Simulation summary

GGA-PBEsol predicts that monoclinic Ga4SrSe7 in C2/c, #15 has a bulk modulus K of 31 GPa.
GGA-PBEsol predicts that tetragonal Sn2Ni2CaO7 in I4/mmm, #139 (remark: not the ground state) has a bulk modulus K of 155 GPa.